r²SCAN+U+rVV10 run on Mn2H2I7 in P1, No. 1 finished: formation enthalpy = -0.4 eV per atom
DFT-r2SCAN run on SrRhGe2Si in I4mm, No. 107 finished: strontium electric field gradient (V_zz) = 2.18 ×10²¹ V/m², EFG asymmetry parameter η at the Sr site = 0.00, absolute value of the nuclear quadrupole coupling constant of strontium = 16.1 MHz, highest-frequency Sr NQR line = 2.68 MHz, rhodium electric field gradient (V_zz) = -1.50 ×10²¹ V/m², EFG asymmetry parameter η at the Rh site = 0.00
DFT-r2SCAN run on Li4BaN2 in I41/amd, No. 141 finished: n(Ba 5p) per atom summed over filled states = 5.9, occupied Ba 5p band center relative to the valence band maximum = -12.32 eV, n(N 2p) per atom summed over filled states = 4.8, occupied N 2p band center relative to the valence band maximum = -0.88 eV
r²SCAN+rVV10 run on Cs2NaCmI6 in Fm-3m, No. 225 finished: average Bader charge of Cs = 0.87 e, average Bader charge of Na = 0.86 e, Bader partial charge averaged over Cm sites = 1.78 e, average Bader charge of I = -0.73 e
DFT-HSE06 run on Na2ReN3 in Cmc21 finished: calculated minimum direct band gap = 2.84 eV, calculated E_gap with SO coupling = 2.56 eV, calculated min. direct gap (incl. SOC) = 2.72 eV
DFT-r2SCAN run on TaMnFe2C in P4/mmm, No. 123 finished: bare intraband plasma frequency ħω_p = 2.26 eV, lowest of the three principal unscreened plasma energies = 1.49 eV, ħω of the lowest plasmon = 12.34 eV, total solar absorptance of an opaque surface = 45 %, VLT (10 nm film) = 16 %, bandwidth of hyperbolic dispersion = 0.00 eV
DFT-r2SCAN run on BaCo2In3 in Cmcm, No. 63 finished: magnetic moment per atom = 0.0 Bohr magnetons per atom
DFT-r2SCAN run on Ni4Rh4Zn in I4/mmm, No. 139 finished: bare intraband plasma frequency ħω_p = 4.84 eV, plasmonic figure of merit −ε′/ε″ at 633 nm = 0.66, total solar absorptance of an opaque surface = 29 %, VLT (10 nm film) = 17 %, bandwidth of hyperbolic dispersion = 0.00 eV, avg. Im ε_inter for λ from 800 to 2500 nm = 62
DFT-HSE06 run on Bi2OsO6 in P-1, No. 2 finished: calculated E_gap = 0.0 eV
r²SCAN+rVV10 shifted to the HSE06 gap run on C12H18Cl4N2OZn in P-1, No. 2 finished: index of refraction at 589 nm along a principal axis tilted 20° from a = 1.60, refractive index at 589 nm at 15° to the c axis = 1.82, refractive index n at 26° from [010] (λ = 589 nm) = 1.83
DFT-r2SCAN run on TiFeCo2Ir2Ga2 in P-4m2 finished: n(Ti 3d) per atom summed over filled states = 2.9, centre of gravity of the occupied Ti 3d states with respect to the Fermi energy = -2.93 eV, n(Fe 3d) per atom summed over filled states = 6.5, centre of gravity of the occupied Fe 3d states with respect to the Fermi energy = -3.79 eV, n(Co 3d) per atom summed over filled states = 7.8, centre of gravity of the occupied Co 3d states with respect to the Fermi energy = -2.33 eV
DFT-r2SCAN run on Ba4CaZr5O15 in I-42m, No. 121 finished: conduction-band density-of-states effective mass = 1.9 mₑ, electron effective density of states (Nc) at 300 K = 6.5e+19 per cm³, energy difference between the first and second conduction bands = 0.00 eV, effective mass of a hole (m*_h) = 4.3 mₑ, hole DOS mass m_dh = 7.5 mₑ, 300 K effective density of valence-band states N_V = 5.1e+20 per cm³